First-principles data

oxygen vacancy near the a-Al₂O₃/a-InGa₃Zn₂O₈ interface, 2.6 Å into the amorphous InGa3Zn2O8 from interface 1, total charge +1, reaction: H in the O vacancy → the vacancy + H on a nearby anion
functional: DFT (r2SCAN)
remark: one path at one site in one model; the products have a lower arrangement; not checked against measurements
reverse barrier: 0.80 eV
reaction energy (final less initial state): 0.10 eV

fluorinated anatase TiO2(101), with 5.2 terminal F and 5.2 bridging F per nm², etch step *TiF2 + HCl(g) → *TiF2-Cl + H (on 1 F) (HCl splitting its H-Cl bond), 1.16 nm² cell
functional: rev-vdW-DF2//r2SCAN+rVV10
remark: not checked against measurements; other bonds change too; the product isn't quite the equation's
reverse barrier: 0.78 eV

Si₂N₂O on (001)-oriented Si, Si dangling bond (backed by three Si, a centre of the Pb family) near the interface, 0.8 Å into the Si from interface 1, total charge 0, reaction: Si-H → H in one of that atom's back bonds
functional: RPBE
remark: one path at one site in one model; the products have a lower arrangement; the same calculation in HSE06 missed its lab check
reverse barrier: 0.03 eV
reaction energy (final less initial state): 1.58 eV

SiO₂ on (001)-oriented Si, Si dangling bond (backed by three Si, a model of the Pb1 centre) near the interface, 0.6 Å into the Si from interface 2, total charge 0, reaction: Si• + H2 → Si-H + H
functional: HISS
remark: one path at one site in one model; the products have a lower arrangement; the same calculation in HSE06 missed its lab check
reverse barrier: 0.07 eV
reaction energy (final less initial state): 0.95 eV

two-Si-backed N dangling-bond trap near Si₃N₄ on polar-face GaN, 2.4 Å into the amorphous Si3N4 from interface 2, the N face, (000-1), of GaN against Si3N4, total charge +1, reaction: N-H + H on an anion → bare N + H2
functional: hybrid DFT (HSE06)
remark: one path at one site in one model; the atom ends bonded to another, not bare; not checked against measurements
reverse barrier: 1.04 eV
reaction energy (final less initial state): 2.11 eV

Si(111) whose top-layer Si atoms each carry one F, etch step (*Si)3SiF + H(g) → (*Si)2SiHF + *Si• (H• breaking the Si-Si back bond), 1.15 nm² surface cell
functional: RPBE//r2SCAN+rVV10
remark: r2SCAN+rVV10 missed its lab check on barriers; its electronic state is in doubt; semilocal DFT tends to lower or remove radicals' barriers; the saddle may be that of another motion
reverse barrier: 0.92 eV

SiO2 on Si0.75Ge0.25(001) strained to Si, Si dangling bond (backed by two Si and one Ge, a model of the Pb1 centre) near the interface, 1.0 Å into the Si0.75Ge0.25 from interface 1, total charge 0, reaction: Si-H + H2O → Si-OH + H2
functional: r2SCAN+rVV10
remark: one path at one site in one model; the products have a lower arrangement; not checked against measurements
reverse barrier: 1.47 eV
reaction energy (final less initial state): 0.59 eV

N3≡Ga• dangling bond near the SiO₂/GaN polar-face interfaces, 0.7 Å into the GaN from interface 1, the Ga face, (0001), of GaN against SiO2, total charge +1, reaction: Ga-H + H on an anion → bare Ga + H2
functional: DFT (r2SCAN)
remark: one path at one site in one model; the end is hardly a minimum; not checked against measurements
reverse barrier: 0.01 eV
reaction energy (final less initial state): 0.46 eV